DFT results

F₉MgNi₂Tl₃ (space group P-3m1) by r2SCAN+U => average spin moment ms per Ni site including the moments it induces 2 μB
AlCo₄GaMn₂ (space group P4/mmm) by DFT (r2SCAN) => saturation magnetization 1.09 T, electron spin polarisation at εF 22 %
CuHgPaTe₃ (space group P2₁/m) by r2SCAN+rVV10 => splitting of the top two valence bands 0.03 eV
AlGaPtSc (space group Cmc2₁) by DFT (r2SCAN) => formation energy -1.00 eV atom⁻¹
Sr6Pd5O15 (space group C2) by r2SCAN shifted to the HSE06 gap => refractive index at 589 nm at 39° to the c axis 2.35, RI at 589 nm (along b) 2.38, refractive index at 589 nm for light polarized at 30° to a 2.65
F₄MnTl (space group C2/c) by r2SCAN+U => shear modulus 16.2 GPa, modulus of elasticity in tension 42.4 GPa, Poisson's ratio 0.31, volumetric mass density 6.14 g/cm^3, inverse volume compressibility 37.3 GPa, universal anisotropy index A^U 4.4
CaGaSr (space group Pnma) by DFT (r2SCAN) => free-carrier plasma frequency 3.77 eV, rms Fermi velocity ⟨v_F²⟩^(1/2) 5.56 ×10⁵ m/s, ρ·λ 20.3 ×10⁻¹⁶ Ω m², minimum unscreened plasma frequency 3.03 eV, maximum plasma energy ħω_p 4.14 eV, figure of merit ρλ along the optimal transport axis 17.6 ×10⁻¹⁶ Ω m²
GeKSe₃V (space group P2₁/m) by r2SCAN+rVV10 => T_ord (mean field) 855 K, paramagnetic Curie temperature θp 855 K, energy span of the magnon dispersion 389 meV